Simulation summary

Cd2HfTiO6 [R3]; GGA-PBE; alloy formation enthalpy from the R3c parent compounds CdHfO3 and CdTiO3 11.87 meV/atom